Computed values

formula	space group	case	method	remark	result
orthorhombic W2MoVO8	Cmmm	(0 1 0)-oriented surface, 10.2 Å film	DFT-PBEsol	doubtful	electron work function 5.03 eV
monoclinic KTcO3	P2_1/m	(0 0 1)-oriented surface, 19.6 Å film	DFT-PBEsol	-	valence band maximum below the vacuum level 3.55 eV
Hg7STe6	I-4m2	Cu substituting for Hg (site 4 of 4), 1 in 14	DFT-PBEsol	-	calculated E_LUMO − E_HOMO 0.000 eV
ZrAuCu	P-6m2	-	MACE-MPA-0 (machine-learned potential)	-	Voigt–Reuss–Hill shear modulus 45.30 GPa; polycrystalline Young's modulus (Hill) 122.2 GPa; C11 229.9 GPa; C12 116.8 GPa; C13 90.88 GPa; C33 177.4 GPa
monoclinic MgZn5S2Se4	Cm	neutral V_Zn center (site 1 of 5), 24-atom cell	DFT-HSE06	doubtful: the moment doesn't fit the electron count, so bands are partly filled on this k-mesh	calculated maximum gap around the Fermi energy 2.033 eV; calculated E_LUMO − E_HOMO 0.000 eV; net spin magnetisation per cell 1.75 μB; largest on-site spin moment 0.326 μB
monoclinic Ba2SnTe3	C2/c	-	DFT-PBEsol	-	calculated E_g 1.60 eV
Pd2PtGe2	Cmc21	(010) surface, 6.8 Å film	MS-B86bl	doubtful: it includes the strain energy of another functional's geometry	surface energy γ 0.92 J/m²
Cd3ZnS4	R3m	(11-20) surface, 4.0 Å film	DFT-PBEsol	-	surface energy γ 0.35 J/m²
Sn3Ge13	Cm	neutral Ge vacancy (site 7 of 13), 48-atom cell	DFT-PBEsol	doubtful: a label or description may not fit the structure that was computed	DOS near E_F (about ±0.4 eV) 0.185 states/eV per atom
ScHfZr2N	P2/m	Bi substituting for Sc, 1 in 6	rev-vdW-DF2	-	DOS near E_F (about ±0.4 eV) 0.895 states/eV per atom
monoclinic Hg3Zn5S4Te4	Pm	neutral Hg_i center, 32-atom cell, from the pure elements	DFT-HSE06	doubtful: it includes the strain energy of another functional's geometry	ΔE_f 2.47 eV
tetragonal SrTiIr	P4/nmm	Mo_Ti center, 1 in 8	DFT (LDA)	-	DOS near E_F (about ±0.4 eV) 0.917 states/eV per atom
rhombohedral Cd4HgS3Se2	R3m	(0 1 0)-oriented surface, 8.4 Å film	PET-MAD-S 1.6 (machine-learned potential)	-	surface energy γ 0.35 J/m²
trigonal Rb2LiRhBr6	P-3m1	(11-20)-oriented surface, 10.9 Å film	DFT-PBEsol	-	surface energy γ 0.15 J/m²
monoclinic Co3Ag2Al	C2/m	(1 0 0)-oriented surface, 4.1 Å film	WC	-	DOS near E_F (about ±0.2 eV) 1.326 states/eV per atom; spin polarisation in the vicinity of the Fermi level -73.47 %; largest on-site spin moment 1.712 μB
MoRuCoSi3	R3m	Mn substituting for Mo (4-fold site), 1 in 6	DFT-PBEsol	-	DOS near E_F (about ±0.4 eV) 0.379 states/eV per atom